hybrid DFT (HSE06) predicts that Cu2C (Fm-3m) has a formation energy per atom of 1.08 eV per atom.
B3LYP predicts that Ag2ZnGeSe3S (Cm, No. 8) (remark: doubtful: it includes the strain energy of another functional's geometry) has an excess enthalpy over a mechanical mixture of I-42m Ag2ZnGeS4 and I-42m Ag2ZnGeSe4 of 3.904 meV per atom.
PET-OMat-S (machine-learned potential) predicts that TiCuGa2 (C2/m) has an atomic volume of 14.6 Å³/atom.
SCAN predicts that SrBi2S6 (P-31m, No. 162) has an atomic volume of 28.1 Å³/atom.
AK13 gives RbNaTeCl6 (P312) an ε_∞ (isotropic average) of 2.511, a long-wavelength refractive index n_∞ averaged over polarisation directions of 1.585 and a n_e − n_o of -0.045.
TASK gives Sc2Al3N5 (Imm2) (remark: doubtful) a hole eff. mass (directional harmonic avg.) of 3.704 mₑ.
SevenNet-0+D3(BJ) (machine-learned potential) gives Ba2CN2Cl2 (C2/m) an arithmetic mean of the Voigt and Reuss shear moduli of 10.66 GPa, a Young's modulus E in the Hill approximation of 29.26 GPa, a highest Γ-point phonon frequency of the simulation cell of 2042 cm-1, a polycrystalline Poisson's ratio ν (Hill average) of 0.373, a polycrystalline longitudinal sound velocity of 3.766 km s⁻¹ and a transverse wave speed c_T in a polycrystalline solid of 1.697 km s⁻¹.
OFR2 predicts that CaAgZnSi2 (I-4m2) (+3% biaxial strain in the (001) plane, other dimensions held) has a DOS near E_F (about ±0.2 eV) of 0.216 states/eV per atom, an E(ε) − E(0) of 16.53 meV per atom and a direction-averaged in-plane stress σ_ip (positive for tension) of 4.873 GPa.